Calculated properties

## Ni2CuAl4(11-20) slab (space group R3m), 4.1 Å slab
r²SCAN results
surface energy: 1.5 J/m²

## TaWReS6 (space group Cm)
HSE06+D3(BJ) results
theoretical band gap: 1.1 eV

## BiInO3 (space group Pnma)
MACE-MPA-0 (machine-learned potential) results
energy of formation: -1.5 eV per atom

## HfSnO4 (space group I-4m2), neutral vacancy on the Sn sublattice (V_Sn), cell size N_atoms = 30
BEEF-vdW results
theoretical widest gap near the Fermi level: 2.345 eV
theoretical gap between filled and empty levels: 0.465 eV